compound & symmetry & case & functional & remark & result \\
\hline
In4Al4AsN7 & P3m1 & - & PET-OMat-S (machine-learned potential) & - & bulk modulus 125 GPa \\
vanadium(III) nitride(10-10) slab & P6_3/mmc & 7.1 Å film & MACE-MPA-0 (machine-learned potential) & - & surface energy 1.21 J/m2 \\
CuZnO2 & Pmma & - & GGA-PBEsol & - & density of states within about 0.2 eV of the Fermi level 0.352 states/eV per atom \\
tin(IV) oxide & Cmmm & neutral missing Sn atom (site 2 of 2), under -2.4% of biaxial strain in the (110) plane, 24-atom cell, O-rich & DFT-LDA & doubtful: it includes the strain energy of another functional's geometry & formation energy 7.21 eV \\
GeSiN2O & Cm & neutral missing Ge atom, 30-atom cell, from the pure elements & revPBE+D3(BJ) & doubtful: it includes the strain energy of another functional's geometry & formation energy 9.25 eV \\
Na2Bi2S3Te(010) slab & Cm & 4.2 Å film & GGA-PBE & - & ionization potential 4.90 eV \\
SrPdAuGe2 & F222 & - & vdW-DF-cx & - & calculated band gap 0.00 eV \\
HfTiV2O8 & Cm & neutral missing vanadium atom (5-fold site), 36-atom cell & PBEsol+U & - & net spin moment of the cell 0.999 μB; largest spin moment on one atom 0.965 μB \\